r2SCAN predicts that NaLaP$_4$O$_{12}$ (space group P2$_1$/c) has an E$_{form}$ of -2.65 eV/atom.
r2SCAN gives Sr$_2$ScVO$_6$ (space group Fm-3m) an E$_{form}$ of -3.24 eV/atom.
r2SCAN gives KLiZrO$_3$ (space group Cmcm) an E$_{form}$ of -2.81 eV/atom.
r²SCAN+rVV10 gives LaYSb$_2$ (space group R-3m) an E$_{form}$ of -1.46 eV/atom.
r2SCAN predicts that Ta$_6$Mo$_2$Os (space group C2/m) has an E$_{form}$ of -0.30 eV/atom.
r2SCAN gives PtAu$_2$Zn$_3$ (space group P4/mmm) an E$_{form}$ of -0.34 eV/atom.
r²SCAN+rVV10 gives C10H8N2O7P2Sn3 (space group P-1) an E$_{form}$ of -0.68 eV/atom.
r²SCAN+rVV10 predicts that KTlPdBr$_6$ (space group C2) has an E$_{form}$ of -0.80 eV/atom.